Simulation summary

Compound & Space group & System & Functional & Result \\
\hline
Pr$_3$AsS$_5$Cl$_2$ & Cc, #9 & absolute temperature 600 K & r2SCAN & a-axis phonon thermal conductivity κ$_{ph}$ 0.57 W m-1 K-1; lattice thermal conductivity along [010] 0.62 W m-1 K-1; κ$_L$,c 0.74 W m-1 K-1 \\
Sn3GeS4 & Pm & - & HSE06 & ε$_∞$ 11.6; RI 3.41; birefringence 0.249; reflectance R (hν < E$_g$) 0.299; electronic polarisability 35.2 Å³ per formula unit \\